First-principles data

SnHfSi<sub>2</sub>O<sub>8</sub> (#65) by DFT-LDA -> volume per atom 9.7 Å^3/atom
Ta3Ag2Au (C2/m) by HSE -> volume per atom 17.3 Å^3/atom
SrCaHf<sub>3</sub>O<sub>8</sub> (#8) by SevenNet-l3i5 (machine-learned potential) -> volume per atom 14.9 Å^3/atom
Ba<sub>2</sub>Sn<sub>3</sub>O<sub>8</sub> (#12), biaxially strained by +0.75% in the (001) plane by HSE -> volume per atom 16.2 Å^3/atom
YPdAs (#186) by GGA-PBEsol -> volume per atom 19.3 Å^3/atom
LaRh<sub>2</sub>B<sub>2</sub>N (#139) by LAK -> volume per atom 13.0 Å^3/atom
Cs2CdGeCl6 (Fm-3m) by WC -> volume per atom 28.6 Å^3/atom
LaTiPd<sub>2</sub> (#123) by r²SCAN+SOC -> volume per atom 19.5 Å^3/atom
GaBNAs (#187), at 1 gigapascals by rev-vdW-DF2 -> volume per atom 15.7 Å^3/atom
ordered Ta<sub>0.5</sub>Nb<sub>0.5</sub>As<sub>0.25</sub>P<sub>0.75</sub> (#25) by HSEsol -> volume per atom 15.7 Å^3/atom
KMgP (#129) by GGA-PBEsol -> volume per atom 24.4 Å^3/atom
ordered Sr<sub>0.5</sub>Ca<sub>1.5</sub>Si<sub>0.5</sub>Ge<sub>0.5</sub>O<sub>4</sub> (#5) by r²SCAN+D3(BJ) -> volume per atom 13.8 Å^3/atom